PBEsol gives diffusion of the interstitial N along the (211) twin boundary in C11b WSi2 (remark: not checked against measurements) a segregation energy referenced to the identical defect in bulk WSi2 (negative values favor segregation) of -1.78 eV.